Simulation summary

Q: What does DFT-HSE06 give for a Ti₅Nb₂(001) slab (C2/c, No. 15) (10.7 Å thick film) (remark: doubtful: the cells may differ in a second way, such as a distortion that only some of them made, so their differences needn't come from the stated change)?
A: The work function φ is 3.54 eV.

Task: estimate the HISS result for a (100) film of Rb3NiO2 (about 9 Å thick, with Cs for the outermost Rb).
Answer: electron affinity (EA) 1.09 eV

Task: estimate the DFT-PBEsol result for Ni₂As (Fm3̄m, No. 225).
Answer: electronic density of states near the Fermi level (within about 0.2 eV) 0.870 states/eV per atom and ⟨v_F⟩ 4.322 10⁵ m/s

Q: What does PET-OMat-S (machine-learned potential) give for chlorine on the selenium site in ordered InTe₀.₅Se₀.₅ (R3̄m, No. 166) (1/7 substitution)?
A: The energy of substitution is -0.63 eV.